Computed values

[PBE] TlScS2 in P63/mmc, neutral S vacancy, under +1% of biaxial strain in the (0001) plane, 32-atom cell (remark: doubtful): net spin magnetic moment per cell = 0.257 Bohr magnetons, max. atomic spin moment ms = 0.028 Bohr magnetons
[PBEsol] MoRuNi(001) in C2/m, 12.0 Å thick layer: D(E) averaged from about 0.2 eV below to about 0.2 eV above EF = 1.087 states/eV per atom